At the r²SCAN level, CdY2Ag in P4/mmm shows a lowest optical phonon at the zone centre (negative if imaginary) of 77.77 cm⁻¹.
At the GGA-PBEsol level, Sc4CN in P2/m shows a lowest optical phonon at the zone centre (negative if imaginary) of 182.2 cm⁻¹.